Calculated properties

Compound; Symmetry; System; Method; Remark; Result
C4H20B4Cl2N2O6; P-1; at 2 GPa; rVV10; -; atomic volume 8.3 Å³ per atom
Nb2Mo2CN3; P3m1; -; GGA-PBEsol; -; electronic density of states near the Fermi level (within about 0.2 eV) 0.402 states/eV per atom
trigonal Bi2 Cs1 Ge2 K1; P3m1; -; r²SCAN; -; atomic volume 36.5 Å³ per atom
A15 V3Pt; Pm-3n; -; r²SCAN; -; incompressibility 236 GPa
V5MoC4; P4/m; -; r²SCAN; -; "mass per unit volume 6.914 g cm⁻³; mean NN distance 2.153 Å; cell parameter a 5.714 Å; length of lattice vector c 2.933 Å; ⟨d⟩ from the Mo site to its 4 NNs 2.211 Å"
tetragonal Bi3 Ca7 O2; I4/mmm; ε_biax = +2.4% in the (001) plane; HSE; -; "electronic density of states near the Fermi level (within about 0.4 eV) 0.345 states/eV per atom; avg. in-plane stress (+ = tension) 1.392 GPa"
tetragonal Cu1 Dy1 Ge2 Ni1; I-4m2; -; MS0; -; "electronic density of states near the Fermi level (within about 0.2 eV) 0.755 states/eV per atom; near-EF spin polarization -48.12 %; max. atomic spin moment ms 4.595 μB"
monoclinic Se3 V2; C2/m; +1.6% axial strain in the [010] direction; vdW-DF-C09; doubtful: the average over energy may be far from the value at the Fermi level itself, and can even change the other way; electronic density of states near the Fermi level (within about 0.2 eV) 0.446 states/eV per atom
C10H8I2N2Pt; C2/c; -; HISS+SOC; -; calculated lowest direct band-gap energy E_dir 2.656 eV
hexagonal Bi2 Co1 Hf3 Zr3; P-62m; -; PBEsol+DMFT; -; "maximum dynamically screened moment of a d shell in the paramagnetic state 0.115 μB; max. instantaneous d moment 1.450 μB; quasiparticle mass enhancement 1/Z 1.053"
trigonal Hg3 S1 Te2; P3m1; -; M06-SX; -; calculated electronic band gap 0.00 eV
selenospinel CuRh2Se4; -; ε_biax = -0.75% in the (100) plane; MACE-MPA-0 (machine-learned potential); -; "elastic strain energy 0.906 meV/atom; avg. in-plane stress (+ = tension) -0.963 GPa"
rhombohedral O1 Sc2 Zn1; R-3m; using the MgSc2O cell parameters; r²SCAN; -; "second-order elastic constant C13 21.04 GPa; second-order elastic constant C33 81.12 GPa; second-order elastic constant C44 36.65 GPa; polycrystalline Poisson's ratio ν (Hill average) 0.192; polycrystalline longitudinal elastic wave velocity vl 5.165 km s⁻¹; polycrystalline shear wave velocity 3.188 km s⁻¹"
Al3B4N7; R3m; -0.5% uniaxial strain along [11-20]; r²SCAN; doubtful; me* 0.42 mₑ
MgCu2-type TmAl2; -; -; rSCAN; doubtful; electronic density of states near the Fermi level (within about 0.2 eV) 2.695 states/eV per atom
Zr2PdSi2; Immm; at 3 GPa; v2-sregTM; -; electronic density of states near the Fermi level (within about 0.2 eV) 0.603 states/eV per atom
hexagonal Pt2 Sn1 Y1; P63/mmc; -; GGA-PBEsol; -; electronic density of states near the Fermi level (within about 0.2 eV) 0.441 states/eV per atom
rhombohedral Ga1 Hg1 Sb1 Se1; R3m; -; SevenNet-l3i5 (machine-learned potential); -; frequency of the lowest Γ-point optical mode (negative values denote imaginary frequencies) 29.98 cm^-1
rhombohedral Ta5 W2; R-3m; -; RPA@r2SCAN; -; E_form -0.04 eV atom⁻¹
tetragonal Ag3 V1; I4/mmm; -; HSE; not the ground state; calculated electronic band gap 0.00 eV
monoclinic Ba2 Cd2 Cu2 O5; C2/m; -; HSE; -; "mass per unit volume 6.903 g cm⁻³; mean NN distance 2.209 Å; cell parameter a 12.88 Å; cell parameter along the b axis 3.627 Å; length of lattice vector c 7.883 Å; lattice angle β of the conventional cell 112.5 deg"
monoclinic S1 Sb2 Se2; C2/m; under 0.5 GPa; r2SCAN+rVV10; doubtful; hole effective mass (harmonic mean over directions) 0.417 mₑ
tetragonal Au1 Cr1 P1 Pt4; P4/mmm; using the CrPt4CoP cell parameters; GGA-PBEsol; -; calculated electronic band gap 0.00 eV
monoclinic Ag5 Cu3; P2/m; -; GGA-PBEsol; -; incompressibility 132 GPa